Simulation summary

crystal  system  functional  remark  most stable defect charge state with the Fermi energy at the amorphous La2O3 valence-band edge [e]  thermodynamically stable charge state for EF at the a-La2O3 CBM [e]
V_O defect in the interface region of a-La2O3 on a-SiO2  3-coordinated site (all La) in amorphous La2O3, 2.4 Å away from interface 1  r2SCAN meta-GGA  one site in one model; shallow levels aren't counted; a charge that is stable in HSE06 wasn't tried in r2SCAN; a lower structure may be missing  2  0.00
V_O defect in the interface region of a-La2O3 on a-HfO2  3-coordinated site (all Hf) in amorphous HfO2, 3.2 Å away from interface 2  TASK  one site in one model; shallow levels aren't counted; a lower structure may be missing  2  -2